Simulation summary

Compound	Space group	Case	Method	Remark	Result
wurtzite-structure GaN containing 12.5 at.% zinc and 12.5 at.% titanium relative to total cations	-	stress-free, one quasi-random Ga36Zn6Ti6N48 cell	LDA	the same calculation in HSE06 missed its lab check	computed band-gap energy (counting any defect levels) 1.18 eV
interstitial Ga in a-SiCN:H with 39 at.% H	-	charge 0, mean over cells	HSE06 on r2SCAN geometries	not checked against measurements; the glass is a bond-switching model; a lower path may be missing; charge or spin leaves the guest in some cells	E$_m$ for migration 10 Å away from the lowest-energy site 1.76 eV
substitutional chlorine impurity (Cl_O) in amorphous In-Ga-Zn-O of composition In:Ga:Zn = 1:3:6	-	at an O site originally bonded to Ga at 1.82 Å, Ga at 1.83 Å, Zn at 1.98 Å	HSE06	a learned potential made the glass; not checked against measurements; one site in one model	O vacancy filling energy relative to ½Cl$_2$ (q = 0 empty, q = +1 filled, E$_F$ at the CBM, negative if exothermic) -0.54 eV; O vacancy filling energy relative to ½Cl$_2$ (q = +2 empty, q = +1 filled, E$_F$ at the CBM, negative if exothermic) -1.94 eV
the gas-phase dissociative ionization e⁻ + Zn(OiPr) → Zn⁺ + OiPr + 2 e⁻	-	-	CCSD(T)//ωB97X-D3(BJ)	not checked against measurements	E$_{th}$ (thermochemical, 0 K) 10.82 eV
gas-phase reaction Bi(OH) → Bi + OH	-	-	CCSD(T)//PBE0-D3(BJ)	not checked against measurements	bond dissociation enthalpy, ΔH_298 255.8 kJ/mol
alpha-quartz silicon(IV) oxide	P3$_2$21, #154	native Si interstitial, net spin 0 μB at charge +4 and 1 μB at charge +3, in a metastable form at charge +4	HISS	one charge is never the lowest (negative U); an unsure charge correction; such values missed their lab check	vertical emission energy for radiative capture of an electron by the defect in charge state +4 3.78 eV; E$_{opt}$ (vertical), hole photoionization to the valence band from charge +4 5.20 eV
gas-phase reaction Si(CH3)3(N(CH3)2) + SiH(NH2)3 → SiH(CH3)3 + Si(NH2)3(N(CH3)2)	-	second reactant: a molecular model of a hydride on nitride; surface modeled: silicon nitride	ωB97M-V//ωB97X-D3(BJ)	not checked against measurements	H(products) − H(reactants) at 298 K -14.0 kJ/mol; ΔG of reaction at 100 °C and 1 bar -7.3 kJ/mol; ΔG of reaction at 200 °C and 1 bar -5.6 kJ/mol; ΔG of reaction at 300 °C and 1 bar -3.9 kJ/mol; ΔG of reaction at 400 °C and 1 bar -2.2 kJ/mol
hydroxylated m-ZrO$_2$($\bar{1}$11) with 4.5 bridging OH/nm²	-	reaction O-H* + Hf(MeCp)2Me(OMe) → O-Hf(MeCp)2(OMe)* + CH4 (Hf(MeCp)2Me(OMe) = methoxo(methyl)bis(methylcyclopentadienyl)hafnium), 1.33 nm² cell	ωB97M-V//r2SCAN+rVV10	not checked against measurements; other bonds change too	adsorbed-product state energy with respect to the isolated reactants -3.42 eV; ΔE, separated reactants → separated products -3.19 eV; by-product desorption energy 0.23 eV
SiF$_2$I$_2$/PtSi(011), Si-terminated, axes b < a < c	-	-	rev-vdW-DF2	this method missed its lab check on binding energies	adsorption Gibbs free energy ΔG$_{ads}$(T, p) at T = 200 °C and p = 10 Pa, harmonic approximation 0.84 eV; adsorption Gibbs free energy ΔG$_{ads}$(T, p) at T = 300 °C and p = 10 Pa, harmonic approximation 1.10 eV; adsorption Gibbs free energy ΔG$_{ads}$(T, p) at T = 400 °C and p = 10 Pa, harmonic approximation 1.35 eV
AbbA BcA-stacked parallel SnS$_2$-on-GaS heterobilayer	-	sites lettered from the bottom, anions in capitals, strained to a common lattice	HSE06-D3(BJ) on r2SCAN+rVV10 geometries	not checked against measurements	electrostatic potential step Δφ across the slab (vacuum above minus below) -15.1 mV
amorphous W64B20N16	-	without spin, neighbours within 0.45 Å of the summed covalent radii	r2SCAN	a learned potential made the glass	mean number of boron atoms coordinating each B atom 0.67; partial coordination number of N around B 0.02; partial coordination number of W around B 7.14; partial coordination number of B around N 0.02; partial coordination number of W around N 5.00; partial coordination number of B around W 2.24
CsCl-type YAg	-	r2SCAN structure	HSE06 + Boltzmann transport with a constant mean free path	the same calculation in r2SCAN missed its lab check	apparent carrier density 1/(e·abs(⟨R$_H$⟩)) at 295 K 6.13 ×10²² cm⁻³; 295 K Hall mobility per nm of MFP 0.813 cm2/V·s